| compound | symmetry | system | theory | difference between the largest and the smallest expansion along the cell's axes, from 300 K to 1200 K, in dynamics under a universal potential [10⁻⁶/K] |
|---|---|---|---|---|
| Sc2Pd2In | P4/mbm | temperature: 1200 | PET-MAD | 12.8 |